First-principles data

the reaction Al(CH3)2Cl* → Al(CH3)2* + Cl* on Al-terminated RuAl(100) precovered with 2.5 Me-amd per nm², 1.61 nm² cell, Me-amd: N,N'-dimethylacetamidinate by harmonic transition-state theory on rev-vdW-DF2 (remark: this method missed its lab check on clean surfaces' barriers; the saddle has no imaginary mode on a rigid slab; the layer rearranges into a higher form than its reference, and a lower one may exist; may be too fast, as any rise to the separated fragments isn't counted) → 200 °C forward rate constant, log10(k/s⁻¹) 9.3, 300 °C forward rate constant, log10(k/s⁻¹) 9.9, 400 °C forward rate constant, log10(k/s⁻¹) 10.4
the reaction RhCp(CO)2* → Rh(CO)2* + (Cp)* on Rh(111) precovered with 7.6 CO per nm², 1.57 nm² cell by harmonic transition-state theory on RPBE//rev-vdW-DF2 (remark: DFT didn't follow the whole path; may be too fast, as any rise to the separated fragments isn't counted) → 200 °C forward rate constant, log10(k/s⁻¹) -13.1, 300 °C forward rate constant, log10(k/s⁻¹) -8.6, 400 °C forward rate constant, log10(k/s⁻¹) -5.5, base-10 logarithm of the reaction probability per incident gas molecule at 300 °C, if not blocked by the layer -27.7
elementary step Mo(acac)3* → Mo(CH3C(O)CC(CH3)O)(acac)2* + H* on Mo(110) with 11.4 Si nm⁻² preadsorbed, 1.75 nm² cell, acac: acetylacetonate by harmonic transition-state theory on r2SCAN+rVV10//rev-vdW-DF2 (remark: the same calculation in rev-vdW-DF2 missed its lab check on clean surfaces' barriers; may be too fast, as any rise to the separated fragments isn't counted) → 200 °C forward rate constant, log10(k/s⁻¹) 5.4, 300 °C forward rate constant, log10(k/s⁻¹) 6.8, 400 °C forward rate constant, log10(k/s⁻¹) 7.8, log10 of the reaction probability per gas-surface collision at 300 °C 0.0
the reaction Ir(MeCp)(cod)* → Ir(cyclo[CCH2CH2CHCHCH2CH2CH])(MeCp)* + H* on Ir(111) precovered with 3.7 NH per nm², 1.61 nm² cell, cod: 1,5-cyclooctadiene by harmonic transition-state theory on optB88-vdW//rev-vdW-DF2 (remark: the same calculation in rev-vdW-DF2 missed its lab check on clean surfaces' barriers; the layer has a lower arrangement that the search missed; the search may have missed a lower arrangement of the layer; may be too fast, as any rise to the separated fragments isn't counted) → 200 °C forward rate constant, log10(k/s⁻¹) 2.2, 300 °C forward rate constant, log10(k/s⁻¹) 4.0, 400 °C forward rate constant, log10(k/s⁻¹) 5.4
reaction Ru(cod)(CO)3* → Ru(cyclo[CCH2CH2CHCHCH2CH2CH])(CO)3* + H* on Ru(0001) precovered with 7.5 O per nm², 1.59 nm² cell, cod: 1,5-cyclooctadiene by harmonic transition-state theory on RPBE//rev-vdW-DF2 (remark: a ligand is bound by another atom than usual; may be too fast, as any rise to the separated fragments isn't counted) → 200 °C forward rate constant, log10(k/s⁻¹) 3.1, 300 °C forward rate constant, log10(k/s⁻¹) 4.7, 400 °C forward rate constant, log10(k/s⁻¹) 5.9
AlClI2* → AlI2* + Cl* on a CoAl(110) slab (Al/Co-terminated) with a preadsorbed Cl coverage of 6.6 nm⁻², 0.91 nm² surface supercell by harmonic transition-state theory on RPBE//rev-vdW-DF2 (remark: the layer rearranges into a higher form than its reference, and a lower one may exist; the program warned about an electronic state; no saddle was found on the path; may be too fast, as any rise to the separated fragments isn't counted; the reactant is unbound in this method, so this means little) → 200 °C forward rate constant, log10(k/s⁻¹) 6.0, 300 °C forward rate constant, log10(k/s⁻¹) 7.3, 400 °C forward rate constant, log10(k/s⁻¹) 8.3
Co(CH2CHCH2)(CO)2(a) → Co(CO)2(a) + CH2CHCH2(a), CoSi2(110), Co/Si termination by harmonic transition-state theory on rev-vdW-DF2 (remark: this method missed its lab check on barriers; the barrier may be too low, as DFT didn't follow the whole path) → 200 °C forward rate constant, log10(k/s⁻¹) 6.3, 300 °C forward rate constant, log10(k/s⁻¹) 7.6, 400 °C forward rate constant, log10(k/s⁻¹) 8.5, log10 of the reverse rate constant in s⁻¹ at 300 °C, per site at unit coverages 5.0
reaction Al(CH3CH(CH2)CH3)2(EtCp)* → Al(CH3CH(CH2)CH3)(EtCp)* + CH3CH(CH2)CH3* on Al/Ir-terminated IrAl(110) by harmonic transition-state theory on r2SCAN+rVV10//rev-vdW-DF2 (remark: the same calculation in rev-vdW-DF2 missed its lab check on barriers; an adsorbate's ring lies on the surface, and has nearly left its metal; only an estimate, as no saddle converged) → 200 °C forward rate constant, log10(k/s⁻¹) 7.5, 300 °C forward rate constant, log10(k/s⁻¹) 8.5, 400 °C forward rate constant, log10(k/s⁻¹) 9.3, log10 of the reverse rate constant in s⁻¹ at 300 °C, per site at unit coverages 4.3
the reaction Hacac* → acac* + H* on Ni/Si-terminated NiSi(010) (axes b < a < c), Hacac: acetylacetone (enol), acac: acetylacetonate by harmonic transition-state theory on rev-vdW-DF2 (remark: this method missed its lab check on barriers) → 200 °C forward rate constant, log10(k/s⁻¹) 11.4, 300 °C forward rate constant, log10(k/s⁻¹) 11.7, 400 °C forward rate constant, log10(k/s⁻¹) 11.9, log10 of the reverse rate constant in s⁻¹ at 300 °C, per site at unit coverages 2.7, log10 of the reaction probability per gas-surface collision at 300 °C 0.0
elementary step Ta(CH3)3Cl2(ads) + H(ads) → Ta(CH3)2Cl2(ads) + CH4(ads) on Si-terminated TaSi2(10-12) at a precoverage of 13.8 H nm⁻², 1.53 nm² surface supercell by harmonic transition-state theory on RPBE//rev-vdW-DF2 (remark: the surface itself rearranges; the layer rearranges into a higher form than its reference, and a lower one may exist; may be too fast, as any rise to the separated fragments isn't counted) → log10 k_fwd (s⁻¹ per site, unit coverages) at 200 °C -6.7, log10 k_fwd (s⁻¹ per site, unit coverages) at 300 °C -3.4, log10 k_fwd (s⁻¹ per site, unit coverages) at 400 °C -1.1
the reaction Mo(NH3)I2* → Mo(NH2)I2* + H* on Mo/N-terminated β-Mo2N(001) by harmonic transition-state theory on RPBE//rev-vdW-DF2 (remark: the barrier may be too low, as DFT didn't follow the whole path) → 200 °C forward rate constant, log10(k/s⁻¹) 1.9, 300 °C forward rate constant, log10(k/s⁻¹) 3.8, 400 °C forward rate constant, log10(k/s⁻¹) 5.1
the reaction Al(N(CH3)2)3* + Ni(tmeda)Cl2* → Al(N(CH3)2)3Cl* + Ni(tmeda)Cl* on Al-terminated NiAl(100), tmeda: tetramethylethylenediamine by harmonic transition-state theory on RPBE//rev-vdW-DF2 (remark: a much lower path may exist) → log10 k_fwd (s⁻¹ per site, unit coverages) at 200 °C -8.3, log10 k_fwd (s⁻¹ per site, unit coverages) at 300 °C -4.3, log10 k_fwd (s⁻¹ per site, unit coverages) at 400 °C -1.6, log10 of the reverse rate constant in s⁻¹ at 300 °C, per site at unit coverages -0.3
reaction Al(CH3CH(CH2)CH3)* → Al* + CH3CH(CH2)CH3* on Al/Cu-terminated η2-CuAl(001) (axes b < c < a) by harmonic transition-state theory on RPBE//rev-vdW-DF2 (remark: the barrier may be too low, as DFT didn't follow the whole path) → 200 °C forward rate constant, log10(k/s⁻¹) 6.0, 300 °C forward rate constant, log10(k/s⁻¹) 7.1, 400 °C forward rate constant, log10(k/s⁻¹) 7.9, log10 of the reverse rate constant in s⁻¹ at 300 °C, per site at unit coverages 7.4
surface reaction Hf(NH)Cl3(ads) + H(ads) → Hf(NH)Cl2(ads) + HCl(ads) on Hf/N-terminated HfN(100) by harmonic transition-state theory on RPBE//rev-vdW-DF2 (remark: freeing the products takes more than this barrier; the path's real top is probably higher; only an estimate, as no saddle converged; a reactant or product has no intact minimum) → log10 k_fwd (s⁻¹ per site, unit coverages) at 200 °C -19.2, log10 k_fwd (s⁻¹ per site, unit coverages) at 300 °C -13.3, log10 k_fwd (s⁻¹ per site, unit coverages) at 400 °C -9.2
the reaction C2H5* → CH3CH* + H* on Al-terminated Ni2Al3(10-11) by harmonic transition-state theory on RPBE//rev-vdW-DF2 → 200 °C forward rate constant, log10(k/s⁻¹) -2.1, 300 °C forward rate constant, log10(k/s⁻¹) 0.5, 400 °C forward rate constant, log10(k/s⁻¹) 2.3, log10 of the reverse rate constant in s⁻¹ at 300 °C, per site at unit coverages 0.1
WOCl4* → WOCl3* + Cl* on H-precovered, Si-terminated tetragonal WSi2(112) (7.2 H/nm²), 1.24 nm² surface supercell by harmonic transition-state theory on RPBE//rev-vdW-DF2 (remark: the layer rearranges into a higher form than its reference, and a lower one may exist; DFT didn't follow the whole path; may be too fast, as any rise to the separated fragments isn't counted; the reactant is unbound in this method, so this means little) → 200 °C forward rate constant, log10(k/s⁻¹) 8.1, 300 °C forward rate constant, log10(k/s⁻¹) 9.0, 400 °C forward rate constant, log10(k/s⁻¹) 9.6
the reaction Cu(hfac)(cod)* → Cu(cyclo[CCH2CH2CHCHCH2CH2CH])(hfac)* + H* on Al-terminated θ-CuAl2(001) precovered with 15.9 Al per nm², 1.83 nm² cell, cod: 1,5-cyclooctadiene, hfac: hexafluoroacetylacetonate by harmonic transition-state theory on rev-vdW-DF2 (remark: this method missed its lab check on clean surfaces' barriers; the surface itself rearranges; may be too fast, as any rise to the separated fragments isn't counted) → 200 °C forward rate constant, log10(k/s⁻¹) -2.6, 300 °C forward rate constant, log10(k/s⁻¹) 0.0, 400 °C forward rate constant, log10(k/s⁻¹) 1.9, log10 of the reaction probability per gas-surface collision at 300 °C 0.0
reaction CH3NC(CH3)NCH* + O* → CH3NC(CH3)NC* + OH* on the Co(0001) surface by harmonic transition-state theory on RPBE//rev-vdW-DF2 → log10 k_fwd (s⁻¹ per site, unit coverages) at 200 °C 0.4, log10 k_fwd (s⁻¹ per site, unit coverages) at 300 °C 2.6, log10 k_fwd (s⁻¹ per site, unit coverages) at 400 °C 4.2, log10 of the reverse rate constant in s⁻¹ at 300 °C, per site at unit coverages 1.2
reaction Ni(cyclo[CCHCHCHCH])(CH2CHCH2)* → Ni(CH2CHCH2)* + cyclo[CCHCHCHCH]* on Ni-terminated δ-Ni2Si(100) (axes b < a < c) by harmonic transition-state theory on r2SCAN+rVV10//rev-vdW-DF2 (remark: the same calculation in rev-vdW-DF2 missed its lab check on barriers; an adsorbate's ring lies on the surface, and has nearly left its metal) → 200 °C forward rate constant, log10(k/s⁻¹) 7.8, 300 °C forward rate constant, log10(k/s⁻¹) 8.7, 400 °C forward rate constant, log10(k/s⁻¹) 9.3
reaction SiH3Cl* → SiH3* + Cl* on Si-terminated IrSi(011) (axes b < a < c) precovered with 4.4 PF3 per nm², 1.57 nm² surface supercell by harmonic transition-state theory on r2SCAN+rVV10//rev-vdW-DF2 (remark: the same calculation in rev-vdW-DF2 missed its lab check on clean surfaces' barriers; only an estimate, as no saddle converged) → 200 °C forward rate constant, log10(k/s⁻¹) 8.3, 300 °C forward rate constant, log10(k/s⁻¹) 8.6, 400 °C forward rate constant, log10(k/s⁻¹) 8.8, base-10 logarithm of the reaction probability per incident gas molecule at 300 °C, if not blocked by the layer -4.0
MoO2Br2* + H* -> MoO2Br* + HBr* step on the Si-terminated Mo5Si3(110) slab by harmonic transition-state theory on r2SCAN+rVV10//rev-vdW-DF2 (remark: the same calculation in rev-vdW-DF2 missed its lab check on barriers; a much lower path may exist) → log10 k_fwd (s⁻¹ per site, unit coverages) at 200 °C -10.2, log10 k_fwd (s⁻¹ per site, unit coverages) at 300 °C -5.8, log10 k_fwd (s⁻¹ per site, unit coverages) at 400 °C -2.7, log10 of the reverse rate constant in s⁻¹ at 300 °C, per site at unit coverages 4.7
reaction Mo(CH3NCH2)(N(CH3)2)* → Mo(N(CH3)2)* + CH3NCH2* on Si-terminated Mo3Si(110) precovered with 14.8 Si per nm², 1.35 nm² surface supercell by harmonic transition-state theory on RPBE//rev-vdW-DF2 (remark: the surface itself rearranges; the layer has a lower arrangement that the search missed; the saddle has no imaginary mode on a rigid slab) → 200 °C forward rate constant, log10(k/s⁻¹) 9.0, 300 °C forward rate constant, log10(k/s⁻¹) 9.7, 400 °C forward rate constant, log10(k/s⁻¹) 10.2, log10 of the reverse rate constant in s⁻¹ at 300 °C, per site at unit coverages 0.8
dissociation of adsorbed SiH3N(CH3)2 into adsorbed N(CH3)2 and SiH3 on the Si-terminated (111) surface of C54 TiSi2 carrying 8.8 CH3 per nm², 1.36 nm² surface supercell by harmonic transition-state theory on r2SCAN+rVV10//rev-vdW-DF2 (remark: the same calculation in rev-vdW-DF2 missed its lab check on clean surfaces' barriers; the surface itself rearranges; an adsorbed state may be short-lived; it may split as it lands; the barrier may be far too high, as the path may not begin at the reactant's lowest pose; the layer rearranges into a higher form than its reference, and a lower one may exist; may include a further rebuilding of the surface; the barrier may be far too high, as the top wasn't joined to the reactant; no saddle, as the path falls straight to the products; may be too fast, as any rise to the separated fragments isn't counted) → 200 °C forward rate constant, log10(k/s⁻¹) -13.4, 300 °C forward rate constant, log10(k/s⁻¹) -9.4, 400 °C forward rate constant, log10(k/s⁻¹) -6.6
the reaction SiH2CH3* → SiHCH3* + H* on Mo/Si-terminated tetragonal MoSi2(110) by harmonic transition-state theory on rev-vdW-DF2 (remark: this method missed its lab check on barriers) → 200 °C forward rate constant, log10(k/s⁻¹) 11.0, 300 °C forward rate constant, log10(k/s⁻¹) 11.4, 400 °C forward rate constant, log10(k/s⁻¹) 11.6, log10 of the reverse rate constant in s⁻¹ at 300 °C, per site at unit coverages 7.7
reaction Zr(C2H5)Cp2Cl* + H* → ZrCp2Cl* + C2H6* on Al-terminated D023-ZrAl3(110) by harmonic transition-state theory on rev-vdW-DF2 (remark: this method missed its lab check on barriers; a lower minimum lies just before the saddle) → log10 k_fwd (s⁻¹ per site, unit coverages) at 200 °C 5.1, log10 k_fwd (s⁻¹ per site, unit coverages) at 300 °C 6.3, log10 k_fwd (s⁻¹ per site, unit coverages) at 400 °C 7.2
scission of surface-bound Ni(CH3)Cl into surface-bound NiCl and CH3 on Ni(111) by harmonic transition-state theory on rev-vdW-DF2 (remark: this method missed its lab check on barriers) → 200 °C forward rate constant, log10(k/s⁻¹) 8.1, 300 °C forward rate constant, log10(k/s⁻¹) 8.9, 400 °C forward rate constant, log10(k/s⁻¹) 9.4, log10 of the reverse rate constant in s⁻¹ at 300 °C, per site at unit coverages 10.3